Calculated properties

formula & symmetry & system & functional & remark & total spin magnetic moment of the cell [μB] & maximum local spin moment [μB] \\
\hline
epsilon-FeSi & P2$_{1}$3 & Rh incorporated on the Fe sublattice (RhFe), 1 in 32 & SCAN+rVV10 & doubtful: the moment doesn't fit the electron count, so bands are partly filled on this k-mesh & 31.76 & 1.775 \\